Calculated properties

HSE06 ΔSCF on r2SCAN+rVV10 geometries predicts that a surface Hf atom (bonded to 5 O, and to O and F of the adsorbate; 1.2 Å below the adsorbate-free surface's top heavy atom) beside reacted hexafluoroacetylacetone (enol) (split into C5HF6O2 (on Hf and O) and H (on O)) on pristine monoclinic HfO2(001) (surface coverage 0.95 nm⁻²) (remark: its lab check passed, but had no case like this; the surface is metastable, as it has a lower form; other products may be lower; less sure for a transition metal in a compound) has a Hf 4f7/2 BE shift from the substrate signal of 0.08 eV.
r2SCAN predicts that an In atom (with a share of the trapped electrons; neighbours O at 2.10, 2.15 and 2.28 Å; H at 1.95 Å; nearest metal In at 2.89 Å; 1.83 Å from the defect) at an O vacancy with one H 3.3 Å away (charge -1; as H on metal; the missing O was bonded to 3 In and 1 Zn; the metals nearest to the vacant site are In at 1.8 Å, In at 1.9 Å, In at 2.0 Å, In at 3.4 Å and In at 3.5 Å) in amorphous indium zinc oxide with an atomic In:Zn ratio of 2:1 (remark: a learned potential made the glass; metals trap two of the electrons, and in HSE06 such forms are almost never as stable as charge +1) has a Δn_s in the atomic sphere relative to the same atom without the defect of 0.09.
LAK on r2SCAN geometries gives an O atom (bonded to 2 In and 2 Zn; 3.76 Å from the defect) at interstitial H (charge -1; as a hydroxyl; nearest metals Zn at 2.6 Å, Zn at 2.7 Å, Ga at 2.7 Å, In at 2.8 Å and Ga at 2.9 Å) in amorphous In-Ga-Zn oxide (In:Ga:Zn = 1:3:2) (remark: such values missed their lab check; a learned potential made the glass; metals trap two of the electrons, and in HSE06 such forms are almost never as stable as charge +1) an oxygen-17 quadrupolar coupling C_Q of -1.50 MHz.
LAK on r2SCAN geometries predicts that an O atom (bonded to 3 Ga; 2.61 Å from the defect) at an O vacancy holding one H (charge -1; as H on metal; the missing O was bonded to 3 Ga; nearest metals Ga at 1.9 Å, Ga at 2.0 Å, Ga at 2.5 Å, Ga at 2.9 Å and Zn at 3.0 Å) in amorphous gallium zinc oxide with an atomic Ga:Zn ratio of 5:1 (remark: such values missed their lab check; a learned potential made the glass; metals trap two of the electrons; includes a lasting rearrangement of the glass; the sign means little, as η is near 1) has an oxygen-17 quadrupolar coupling C_Q of 3.84 MHz.
harmonic transition-state theory on rev-vdW-DF2 predicts that the reaction N2H4* → 2 NH2* on Ru(10-15) precovered with 1.8 (EtCp) per nm² (1.69 nm² cell) (remark: this method missed its lab check on clean surfaces' barriers) has a log10 k_fwd (s⁻¹) at 200 °C of 11.7, a log10 k_fwd (s⁻¹) at 300 °C of 12.0, a log10 k_fwd (s⁻¹) at 400 °C of 12.2 and a 300 °C reverse rate constant per site at unit coverages, log10(k/s⁻¹) of -12.2.
ωB97M-V//ωB97X-D3(BJ) predicts that gaseous AsMe2(NiPr2) (name: (diisopropylamino)dimethylarsine) has a nitrogen 2p content of the orbital vacated by vertical electron removal of 71 %, a carbon 2p content of the orbital vacated by vertical electron removal of 20 %, a carbon 2s content of the orbital vacated by vertical electron removal of 4 % and an RMS radius of the orbital vacated by vertical ionization of 1.7 Å.
RPBE gives the complex formed by a Lu-site vacancy and interstitial O in lutetium monosilicide (LuSi) [Cmcm, no. 63] (remark: not checked against measurements; probably only metastable against splitting into two defects) a ΔE_f relative to the most stable O site (Lu-rich limit set by E_f = 0 for a native defect) of 4.87 eV, a ΔE_f relative to the most stable O site (Si-rich limit set by E_f = 0 for a native defect) of 0.83 eV and a defect formation energy relative to the lowest-energy O site, with chemical potentials halfway between their extremes of 2.37 eV.
r2SCAN gives a Si dangling bond (backed by three O) near the interface of SiO2 on Si(001) (model 2) (2.6 Å into the amorphous SiO2 from interface 1, total charge 0, reaction: Si-F + H2O → Si-OH + HF) (remark: one path at one site in one model; not checked against measurements) a ΔE‡ (forward) of 1.54 eV, a reverse barrier of 0.82 eV and a reaction energy of 0.73 eV.
PBEsol gives Cl substitution for N at the (10-12) TB in WC-type TaN (area per solute atom of 0.69 nm²) (remark: not checked against measurements) a Rice-Wang embrittlement energy per solute atom, signed negative for embrittlers and positive for cohesion enhancers, solute at its lowest-energy site on either fracture surface of -4.09 eV.
ωB97M-V//r2SCAN+rVV10 predicts that the etch reaction SnF4(s) + 2 THF(g) → SnF4(THF)2(g) of bulk solid phase of SnF4 [I4/mmm] (remark: only r2SCAN+rVV10 has a lab check's verdict) has a net reaction energy per atom removed of -0.18 eV.
HSE06 on r2SCAN geometries predicts that an O atom (neighbours Ga at 1.92 Å (which has 4 O), Zn at 1.97 Å (4 O), Zn at 2.04 Å (3 O), In at 2.17 Å (5 O); 3.02 Å from the defect) at an O vacancy with one H 2.6 Å away (charge 0; as H on metal; the missing O was bonded to 1 Ga and 3 Zn; the metals nearest to the vacant site are Ga at 2.0 Å, Zn at 2.3 Å, Zn at 2.6 Å, Zn at 2.8 Å and Zn at 3.3 Å) in InGaZnO4 in a low-density amorphous state at 5.53 g/cm³ (remark: a learned potential made the glass; the structure isn't a minimum in HSE06; it may ionize in a larger cell; this form is never the stable one in HSE06) has a s-projected atomic spin population (PAW sphere) of 0.011 electrons and an on-site p spin magnetisation within the PAW radius of 0.037 electrons.
HSE06 on r2SCAN geometries predicts that C-doped GaAlAs2 (P-4m2, 1.4×10²¹ cm⁻³, 6.25% of As sites substituted) (neutral dopants arranged periodically in an ordered alloy, fixed undoped r2SCAN cell, without spin-orbit interaction) (remark: not checked against measurements) has an E(lowest split CBM level, doped) − E_CBM(undoped) of -0.053 eV, a spectral weight of the lowest level of the split conduction band edge of 47 %, a shift of the second-lowest split CBM level upon doping of 0.100 eV and an unfolding weight of the second CBM sublevel in order of increasing energy of 49 %.
r2SCAN with a full core hole gives an O atom (neighbours Ga at 1.84 Å (which has 4 O), Ga at 1.85 Å (4 O), Zn at 1.93 Å (4 O); 3.76 Å from the defect) at an O vacancy (charge +2; the missing O was bonded to 2 Ga and 1 Zn; nearest metals Ga at 1.9 Å, Zn at 2.0 Å, Ga at 2.7 Å, Ga at 3.3 Å and Zn at 3.4 Å) in amorphous gallium zinc oxide with an atomic Ga:Zn ratio of 1:1 (spectral broadening 1 eV, measured ZnO peak used as the energy calibration standard) (remark: such values missed their lab check; a learned potential made the glass) an O K-edge onset energy (σ = 0.25 Mb) of 533.01 eV, a centroid energy of the O K-edge absorption spectrum between 528 and 548 eV of 538.66 eV, an O K-edge XANES peak energy (peak 1 of 3) of 536.8 eV, a photon energy of O K-edge absorption peak 2 of 3 of 543.0 eV and an oxygen K-edge NEXAFS peak position (3rd peak out of 3) of 545.2 eV.
harmonic transition-state theory on rev-vdW-DF2 gives SiCl2F2(ads) → SiCl2F(ads) + F(ads) on clean Si-terminated ZrSi2(021), axes c < a < b (remark: this method missed its lab check on barriers; DFT didn't follow the whole path) a log10 k_fwd (s⁻¹) at 200 °C of 6.2, a log10 k_fwd (s⁻¹) at 300 °C of 7.1, a log10 k_fwd (s⁻¹) at 400 °C of 7.8, a 300 °C reverse rate constant per site at unit coverages, log10(k/s⁻¹) of -0.8 and a log10 of the reactive sticking probability at 300 °C of -6.7.
rev-vdW-DF2 predicts that the Sc_Co defect 0.9 Å beneath the Co/Si-terminated (100) surface of CoSi (Sc moves off-site on relaxation) has a Sc height above the topmost atoms of the clean surface of -0.31 Å, a shift of Sc from its lattice site of 0.83 Å, a nearest-neighbor Sc–Si distance of 2.60 Å, a nearest-neighbor Sc–Co distance of 2.66 Å, a QTAIM charge of Sc of 1.42 e and a max. host atom displacement of 1.20 Å.
r2SCAN gives an O atom (bonded to 3 Ga; 2.83 Å from the defect) at an O vacancy holding one H (charge +1; as H on metal; the missing O was bonded to 1 In, 2 Ga and 1 Zn; nearest metals Ga at 1.8 Å, Zn at 2.1 Å, Ga at 2.3 Å, In at 2.4 Å and Ga at 3.5 Å) in amorphous indium gallium zinc oxide with an atomic ratio of In:Ga:Zn = 1:4:1 (remark: not checked against measurements; a learned potential made the glass; without the cell's charged background, about 0.2 eV higher per unit of positive charge; with the core hole its sign may differ) an O 1s BE shift (initial state only) vs. mean O BE of the defect-free film of 0.45 eV and an initial-state oxygen 1s core-electron binding energy minus that of the same atom without the defect of 0.37 eV.